crystal & space group & case & experiment & method & remark & result \\
\hline
Cd3Be3Se4Te2 & P3m1 & - & - & PBEsol & - & calculated direct band gap 0.373 eV \\
MnMo$_2$Ti$_3$ & R-3m, #166 & - & - & PBEsol & - & calculated energy band gap 0.00 eV \\
HfSe$_6$SnZr & R3, #146 & - & - & rVV10 & - & atomic volume 26.5 Å3/atom \\
CrGeS$_2$ & R-3m, #166 & on the lattice of CrSnS2 & - & r²SCAN & without LO-TO splitting & maximum zone-center phonon frequency (no LO-TO splitting) 315 cm⁻¹ \\
V2W & I4/mmm & on the lattice of Nb2W & - & HSE06 & - & calculated energy band gap 0.00 eV \\
OZn & - & - & thermal conductivity = 60 W/(m K) (ceramic, 298 K, 0.5% porosity), thermal conductivity = 60 W/(m K) (wurtzite, in the basal plane), thermal conductivity = 54 W/(m K) (single crystal, along c, 300 K) & r²SCAN & - & mean phonon thermal conductivity κ$_{ph}$ at a temperature of 300 K 52.78 W/mK; 300 K lattice thermal conductivity (LTC) transverse to the c axis 51.15 W/mK; lattice thermal conductivity κ$_L$ along c at 300 K 56.05 W/mK; isotopically pure lattice thermal conductivity κ$_{pure}$ at 300 K, averaged over x, y and z 58.78 W/mK \\
SrB2PtO6 & R-3 & at 6 GPa & - & HSE06 & - & calculated energy band gap 4.13 eV \\
Hf$_2$MoP$_5$Ta$_2$ & P-6m2, #187 & - & - & PET-OMat-S (machine-learned potential) & - & atomic volume 16.4 Å3/atom \\
NaCd2ScSe3S & Cm & - & - & WC & doubtful: it includes the strain energy of another functional's geometry & E$_f$ -0.95 eV atom⁻¹ \\
K$_2$Se$_4$TlV & I-42m, #121 & +1% uniaxial strain along [001] & - & r²SCAN & - & ΔE vs. the undeformed cell 0.476 meV/atom; σ (uniaxial, tension positive) 0.492 GPa \\
YIn2ScN4 & Pm & - & - & HSE06 & without LO-TO splitting & maximum zone-center phonon frequency (no LO-TO splitting) 632 cm⁻¹ \\
Co$_2$PdY$_3$ & P4/mmm, #123 & - & - & optB86b-vdW & - & magnetization M 0.18 μB/atom \\
TiNbMoRu & F-43m & - & - & BEEF-vdW & without LO-TO splitting & maximum zone-center phonon frequency (no LO-TO splitting) 257 cm⁻¹ \\
Ga$_2$InN$_4$Y & I-4, #82 & -3.6% biaxial strain in the (001) plane & - & PBEsol & - & ΔE vs. the undeformed cell 15.47 meV/atom; mean in-plane normal stress in the tension-positive convention -5.314 GPa \\
Al$_3$CuNiRu & P4mm, #99 & - & - & WC & - & DOS within ~0.2 eV of E$_F$ 0.378 states/eV per atom \\
Ru$_2$V & Immm, #71 & -1.6% biaxial strain in the (100) plane & - & WC & - & DOS within ~0.2 eV of E$_F$ 1.416 states/eV per atom; Fermi velocity averaged over the Fermi surface 3.297 10⁵ m/s \\
Y4O & Pm-3m & - & - & r²SCAN+D3(BJ) & - & E$_f$ -1.18 eV atom⁻¹ \\
As$_6$GaIn$_5$ & P-4m2, #115 & on the lattice of In5GaP6 & - & PBEsol & - & calculated direct band gap 0.217 eV \\
Zr2TiS2Se4 & P3m1 & - & - & rVV10 & - & E$_f$ -1.34 eV atom⁻¹ \\
InSbO4 & F-43m & - & - & PBEsol & - & wavenumber of the lowest-lying optical phonon at the Brillouin zone centre (negative if imaginary) -121.3 cm⁻¹ \\
C$_2$NbV$_2$ & R-3m, #166 & - & - & PBEsol+DMFT & - & maximum long-time d-shell magnetic moment in the paramagnetic phase 0.126 Bohr magnetons; largest instantaneous d-electron local moment 1.771 Bohr magnetons; quasiparticle mass enhancement 1/Z 1.204 \\
AuBiPt$_6$ & Fm-3m, #225 & - & - & PET-OMat-S (machine-learned potential) & - & wavenumber of the lowest-lying optical phonon at the Brillouin zone centre (negative if imaginary) 45.72 cm⁻¹ \\
MgLu2N & P63/mmc & - & - & LAK & doubtful: it includes the strain energy of another functional's geometry & E$_f$ -0.87 eV atom⁻¹ \\
Mg$_5$Ni & P4/mmm, #123 & - & - & HSE06 & without LO-TO splitting & maximum zone-center phonon frequency (no LO-TO splitting) 284 cm⁻¹ \\
B3N2P & I-4m2 & - & - & PBEsol & - & total (electronic + ionic) dielectric constant 9.7 \\
AsF$_5$ORb$_2$ & I4mm, #107 & - & - & r²SCAN+D4 & - & E$_f$ -2.57 eV atom⁻¹ \\
LiNTeTh & R-3m, #166 & - & - & optPBE-vdW & - & elastic stiffness constant C$_{13}$ 35.54 GPa; elastic stiffness constant C$_{33}$ 112.6 GPa; elastic stiffness constant C$_{44}$ 39.94 GPa; Hill-averaged Poisson ratio 0.260; longitudinal wave speed c$_L$ in a polycrystal 4.005 km s⁻¹; speed of sound (shear waves, polycrystal) 2.281 km s⁻¹ \\
NTa & I4$_1$md, #109 & +1.6% biaxial strain in the (001) plane & unstrained NTa (ε, hexagonal B35): band gap = 0 eV (a metal, no gap) & evGW0@PBEsol & - & calculated energy band gap 0.95 eV \\
C$_2$N$_2$Nb$_3$Zr & P3m1, #156 & on the lattice of TaNb3C2N2 & - & r²SCAN & - & calculated energy band gap 0.00 eV \\
AuF$_6$Na & R-3, #148 & - & - & vdW-DF-C09 & - & calculated energy band gap 1.62 eV \\
AsN$_4$O$_4$Sb$_3$ & P1, #1 & - & - & PBEsol & - & atomic volume 18.7 Å3/atom \\
AlClS & P3m1, #156 & +1.5% uniaxial strain along [1-100] & - & HSE06+D3 & - & mean strain normal to the load axis -0.341 % \\